MACE-MPA-0 (machine-learned potential) predicts that TiHfSiGeO8 (space group I-4m2, #119) has a B_0 of 207 GPa.
MACE-MPA-0 (machine-learned potential) gives the cesium silver aluminum fluoride Cs2AgAlF6 (space group Fm-3m, #225) a B_0 of 41 GPa.
MACE-MPA-0 (machine-learned potential) predicts that Ge3Si7 (space group R3m) has a B_0 of 83 GPa.
MACE-MPA-0 (machine-learned potential) predicts that the gold oxide AuO2 (space group Fd-3m, #227) has a B_0 of 99 GPa.
Measurements on unstrained SrTiO3 (perovskite, cubic, Pm-3m) find a bulk modulus of 174.1 GPa (298 K, adiabatic, from single-crystal elastic constants, ultrasonic pulse). GGA-PBEsol gives the strontium titanium oxide SrTiO3 (space group Pm-3m, #221) (lattice parameters set to SrMnO3 values) a B_0 of 262 GPa.
PW91 gives RbGeBr3 (space group Pm-3m, #221) (external pressure of 2 GPa) a B_0 of 32 GPa.
PET-OMAD-S (machine-learned potential) gives PbSi3C2Ge2 (space group Cmm2) a B_0 of 90 GPa.
SevenNet-0 (machine-learned potential) predicts that LaBiAl2O6 (space group P-3m1) has a B_0 of 156 GPa.
GGA-PBEsol gives the lithium gallium aluminum oxide Li2GaAlO4 (space group C2/m, #12) a B_0 of 141 GPa.
SevenNet-l3i5 (machine-learned potential) gives the Ru-Ir compound Ru11Ir (space group Pmm2, #25) a B_0 of 318 GPa.
MACE-MPA-0 (machine-learned potential) predicts that NiAgAl2 (space group R-3m) has a B_0 of 101 GPa.
PET-MAD-S 1.6 (machine-learned potential) gives Zn3Hg5S4Se4 (space group Cm, #8) a B_0 of 55 GPa.
As measured, GaAs (F-43m) has a bulk modulus of 74.9 GPa (300 K). GFN1-xTB (tight binding) gives zinc blende GaAs (space group F-43m, #216) a B_0 of 56 GPa.
MACE-MPA-0 (machine-learned potential) predicts that WAs (space group I41md) has a B_0 of 206 GPa.
r2SCAN+rVV10 gives the magnesium lead oxide MgPbO3 (space group R3c, #161) a B_0 of 138 GPa.
PET-MAD-S 1.6 (machine-learned potential) predicts that the hafnium titanium silicide Hf3Ti5Si8 (space group Pm, #6) has a B_0 of 140 GPa.
When InSb (F-43m) is measured, the bulk modulus is 48.3 GPa (zincblende). PET-OMat-S+D3(BJ) (machine-learned potential) predicts that zinc blende InSb has a B_0 of 39 GPa.
r²SCAN predicts that the titanium niobium silicide TiNbSi2 (space group P4/mmm, #123) has a B_0 of 137 GPa.
PET-OMAD-S (machine-learned potential) predicts that the Cu-Zn-Al compound Cu3Zn2Al5 (space group Cm, #8) has a B_0 of 95 GPa.
Experimentally, unstrained NbC (Fm-3m) has a bulk modulus of 296 GPa. GGA-PBEsol predicts that NbC (space group Fm-3m) (on the lattice of HfC) has a B_0 of 215 GPa.
PET-OMat-S (machine-learned potential) predicts that the Pd-Cu-Sn compound Pd2CuSn (space group P3m1, #156) has a B_0 of 104 GPa.
MACE-MPA-0 (machine-learned potential) gives CsCl-type MnRh a B_0 of 192 GPa.
MACE-MPA-0 (machine-learned potential) predicts that Pb5C4Ge (space group R3m, #160) has a B_0 of 66 GPa.
GGA-PBE predicts that the lithium rhenium oxide LiReO4 (space group Fd-3m, #227) has a B_0 of 34 GPa.
PET-OMat-S (machine-learned potential) predicts that Hf4AlGeC2 (space group P-6m2) has a B_0 of 142 GPa.
When unstrained PbS (Fm-3m) is measured, the bulk modulus is 52.8 GPa. LDA predicts that the lead sulfide PbS (space group Fm-3m, #225) (lattice parameters set to PbSe values) has a B_0 of 42 GPa.
GGA-PBEsol gives AgNaH2O2 (space group Pma2, #28) a B_0 of 35 GPa.
PET-MAD-S 1.6 (machine-learned potential) gives SnCsBrCl2 (space group P4/mmm, #123) a B_0 of 24 GPa.
MACE-MPA-0 (machine-learned potential) gives Al2Nb8C3N3 (space group P-3m1, #164) a B_0 of 227 GPa.
PET-OMat-S (machine-learned potential) predicts that In2PAs (space group R3m, #160) has a B_0 of 53 GPa.
In the lab, Al (Fm-3m) shows a bulk modulus of 72.2 GPa (fcc, 298 K). PBE+rVV10L predicts that alpha-Al has a B_0 of 81 GPa.
PET-OMAD-S (machine-learned potential) predicts that VSiC2 (space group P6_3mc, #186) has a B_0 of 205 GPa.